Calculated properties

formula, symmetry, case, functional, remark, result
elementary step Ir(CH₂CHCH₂)(CO)₃* → Ir(CH₂CHCH₂)(CO)₂* + CO* on Ir(111) in the presence of 5.6 preadsorbed CO per nm², -, 1.61 nm² cell, optB88-vdW//rev-vdW-DF2, "the same calculation in rev-vdW-DF2 missed its lab check on clean surfaces' barriers; a bond is so stretched that an adsorbate may be little more than its pieces; a ligand is bound by another atom than usual; an adsorbed state may be short-lived; the barrier may be far too high, as the path may not begin at the reactant's lowest pose", activation barrier from the adsorbed reactant 0.90 eV
ruthenium metal, P6₃/mmc, "F-O complex (off-center substitutional F at the Ru site, interstitial O), 96-site supercell", r2SCAN, -, F-O distance (in the most stable configuration found) 2.15 Å
vanadium mononitride, P6̄m2, "indium diffusing by the vacancy mechanism, starting from In on N's site and a vacancy of N, whose lowest pair has In moved to V's site", PBEsol on r2SCAN geometries, not checked against measurements; a structure wasn't relaxed in its final electronic state; an upper bound; activation energies built on it missed their lab check, migration barrier (within the (001) plane) 3.66 eV; upper bound on the migration barrier (in all three dimensions) 4.19 eV; top of the highest hop in which the guest moves (above the lowest guest-vacancy pair) 2.05 eV
aluminium nitride, -, "aluminum-site gallium adjacent to a nitrogen vacancy (GaAl–VN), charge 0, spin 1/2, about C1 symmetry, nucleus: N with 4 Al at 1.87 to 1.89 Å, 4.44 Å from the atom with the most spin", DD-PBE0 on HSE06 geometries, -, isotropic ¹⁴N hyperfine coupling a 17.5 MHz; axial ¹⁴N hyperfine coupling b (A∥ = a + 2b) 1.83 MHz; quadrupole coupling eQVzz/h of ¹⁴N 0.14 MHz; net spin on the atom (in its Voronoi cell) 0.041 electrons
Mo(NH₂)(PF₃)₅* → Mo(NH₂)(PF₃)₄* + PF₃* on the Mo/N-terminated β-Mo₂N(001) surface, -, -, r2SCAN+rVV10//rev-vdW-DF2, the same calculation in rev-vdW-DF2 missed its lab check, activation barrier from the adsorbed reactant 0.72 eV
SiC, P63mc, "interstitial B at the C core of the basal 90° Shockley partial, 4H polytype, Burgers vector 1/3⟨1-100⟩, line along ⟨11-20⟩, glide plane (0001), core structure: glide set, with the double-period reconstruction, one defect per 12.3 Å of line", r2SCAN, -, "distance from B to its nearest atom (at the core, charge -1) 1.51 Å; Löwdin charge of B (at the core, charge -1) -0.14 e; distance of its best site from the core's centre (charge -1) 1.0 Å; excess Voronoi volume of its best site in the clean core (charge -1) -0.5 %"
adsorbed rhenium cluster of 6 atoms on clean GaAs(110), -, -, r2SCAN+rVV10, "this method missed its lab check; reactions weren't searched for, so a lower one may exist", "energy of a form that breaks surface bonds, relative to the lowest intact form -1.43 eV"
"aqueous SiF₃-NHSi(CH₃)₃ + HF₂⁻ reaction (Si–N cleavage, SiCN cluster model)", -, "3 further explicit waters, etchant at 1 mol/L, associative path", r2SCAN-D4/SMD//B3LYP-D4, this method missed its lab check, "Gibbs energy of the reactant complex relative to the separated reactants (25 °C) 25.7 kJ/mol; Gibbs energy of the first intermediate relative to the separated reactants (adduct, 25 °C) -15.9 kJ/mol; Gibbs energy of the second transition state relative to the separated reactants (2 H transfers, 25 °C) -6.3 kJ/mol; Gibbs energy of the second intermediate relative to the separated reactants (adduct, 25 °C) -20.6 kJ/mol; Gibbs energy of the third transition state relative to the separated reactants (Si-O forms, 25 °C) -17.2 kJ/mol; Gibbs energy of the third intermediate relative to the separated reactants (adduct, 25 °C) -52.3 kJ/mol"
carbon, Fd3̄m, "substitutional nitrogen impurity (NC), net spin 1 μB at charge 0 and 0 μB at charge -1", r2SCAN, such values missed their lab check, emission width at 0 K (hole capture at charge -1) 0.35 eV
wurtzite ZnO, P63mc, "Ir on Zn's site, in its lowest form at each charge", HSE06, not checked against measurements, transition level above the valence band top at a hydrostatic volume change of -1.5% (+3/+2) 0.616 eV; transition level above the valence band top at a hydrostatic volume change of +1.5% (+3/+2) 0.785 eV; transition level above the valence band top at -2% biaxial strain in the (001) plane (+3/+2) 0.576 eV; transition level above the valence band top at +2% biaxial strain in the (001) plane (+3/+2) 0.871 eV; transition level above the valence band top at -1% strain under uniaxial stress along [100] in the most favourable orientation (+3/+2) 0.623 eV; transition level above the valence band top at +1% strain under uniaxial stress along [100] in the most favourable orientation (+3/+2) 0.680 eV
molybdenum, Im3̄m, "Mo-site Nb at an edge dislocation with b ∥ ⟨100⟩, Burgers vector ⟨100⟩, line along ⟨011⟩, glide plane (011), one defect per 8.9 Å of line", PBEsol, -, distance from Nb to its nearest atom (at the core) 2.54 Å; Löwdin charge of Nb (at the core) 0.12 e; distance of its best site from the core's centre 1.6 Å; excess Voronoi volume of its best site in the clean core 23.7 %
polar o-phase (Pca21) HfO₂ (001) film with 6 layers of metal ions and vacuum on both sides, -, "polar axis c, at -3% biaxial strain, with 1 × (OH⁻ added on the positive face and H⁺ added on the negative face) per 25 Å² cell", r2SCAN on r2SCAN+rVV10 geometries, "not checked against measurements; rough, as the bare film leaves this phase", "energy change from the bare film (per pair of charges put on the faces, taking up H2O, negative if favorable) -0.129 eV"
CH₃Cl adsorbed on tetragonal MoSi₂(110) with mixed Mo/Si termination, -, -, detailed balance with unit sticking on optB88-vdW//rev-vdW-DF2, the same calculation in rev-vdW-DF2 missed its lab check on binding energies, log10 of the desorption rate constant in s⁻¹ (200 °C) 7.8; log10 of the desorption rate constant in s⁻¹ (300 °C) 9.0; log10 of the desorption rate constant in s⁻¹ (400 °C) 9.9
sinoite (disilicon dinitride oxide), -, "nitrogen-site carbon adjacent to a nitrogen antisite on the oxygen site (CN–NO), in its lowest form at each charge", r2SCAN, the supercell may bias an open shell's anisotropy; not checked against measurements, "lowest principal value of the elastic dipole (positive if it expands the crystal) (charge +1, Fermi level at the valence band top) -20.2 eV; middle principal value of the elastic dipole (positive if it expands the crystal) (charge +1, Fermi level at the valence band top) -1.0 eV; highest principal value of the elastic dipole (positive if it expands the crystal) (charge +1, Fermi level at the valence band top) 9.6 eV"
cubic indium sesquioxide, -, "indium-site gallium adjacent to oxygen-site nitrogen (GaIn–NO), charge +3, C1 symmetry, local vibrational mode: the only one, mainly a stretch of O-N", r2SCAN, "its lab check passed, but had no case like this", isotope shift of the harmonic wavenumber (¹⁵N in place of ¹⁴N at the defect's N) -25.2 cm-1; isotope shift of the harmonic wavenumber (¹⁸O in place of ¹⁶O at an O 1.25 Å from the defect's N) -37.9 cm-1
a-In-Ga-O (cation ratio In:Ga = 2:1), -, "O atom (bonded to 4 In; 3.98 Å from the defect) at an O vacancy (charge 0; the missing O was bonded to 4 In; nearest metals In at 1.8 Å, In at 1.9 Å, In at 2.4 Å, In at 2.5 Å and Ga at 3.5 Å)", r2SCAN, such values missed their lab check; a learned potential made the glass, quadrupole coupling C_Q of ¹⁷O 2.37 MHz; field-gradient asymmetry η 0.82
Pt(MeCp)Me3 adsorbed on bare β-Si3N4(0001), -, "coverage 0.67 per nm², reacted: split into PtC9H15 (on N and Si) and H (on N), 3 Pt-C and 1 C-H bonds opened", HSE06-D3//r2SCAN+rVV10, "not checked against measurements; the surface is metastable, as it has a lower form; other products may be lower", reactive adsorption energy from the gas (negative if exothermic) -8.01 eV
germanium, -, "nitrogen–vacancy pair (NGe–VGe), at the measured lattice, charge -2, spin 1/2, about Cs symmetry, nucleus: Ge with 4 Ge at 2.46 to 2.50 Å, 4.44 Å from the atom with the most spin, mean of 2 alike", DD-PBE0 on HSE06 geometries, probably depends on the cell's size; sensitive to the k-mesh, net spin on the atom (in its Voronoi cell) 0.015 electrons
"reactant-side complex (gas-phase ligand exchange, SiH₃OCH₃ + BH₃ → SiH₄ + BH₂OCH₃)", -, singlet, ωB97M-V//ωB97X-D3(BJ), not checked against measurements, enthalpy at 298 K relative to the separated reactants -70.3 kJ/mol
alpha-Al2O3, R-3c, "Ru on Al's site, charge +2, spin 3/2, about C3 symmetry, nucleus: Al with 6 O at 1.82 to 2.05 Å, 3.6 Å from the atom with the most spin, mean of 3 alike", HSE06, the isotropic part lacks core polarization, principal ²⁷Al hyperfine value (smallest in size) 0.35 MHz; principal ²⁷Al hyperfine value (middle in size) 0.43 MHz; principal ²⁷Al hyperfine value (largest in size) 2.35 MHz
Σ57 (445)[1-10] symmetric tilt grain boundary in bcc W, -, -, PBEsol + Landauer transport, the same calculation in r2SCAN missed its lab check, specific resistance 1.23 fΩ m²; mean electron reflection probability 53.3 %; Landauer conductance per area 0.4330 ×10¹⁵ S/m²
pristine Hf-O bond near the interface of amorphous HfO₂ on one-layer MoS₂, -, "2.1 Å into the amorphous HfO2 from interface 1, total charge 0, reaction: Hf-O + HF → Hf-F + H-O", HSE06+D3(BJ), one path at one site in one model; a doubtful saddle; no saddle lies above both ends; not checked against measurements, energy of the transition state relative to the neutral site alone and HF in the gas 0.27 eV
"vacancy-compensated Mg-doped Pca2₁ HfO₂, Mg on 6.25% of cation sites and vacancies on 3.12% of O sites", -, "(001) film at -2% biaxial strain, one quasi-random Hf30Mg2O62 cell, uniform polarization reversal with oxygen crossing the cation planes, through Pbcm", r2SCAN, the same calculation in r2SCAN+rVV10 missed its lab check; real films switch at far lower fields, intrinsic coercive field from the path's steepest slope (forward) 27.2 MV/cm; intrinsic coercive field from the path's steepest slope (backward) 16.4 MV/cm
antipolar Pbca phase of HfO₂ with 6.25% Sn substitution on the cation sublattice, -, "clamped to the polar phase's (111) plane at 0% biaxial strain, in its own lowest orientation, one quasi-random Hf30Sn2O64 cell", r2SCAN+rVV10, -, effective coordination number of Sn 6.9; mean bond length of Sn 2.130 Å; effective coordination number of Hf 6.9; mean bond length of Hf 2.136 Å; effective coordination number of O 3.5; mean bond length of O 2.134 Å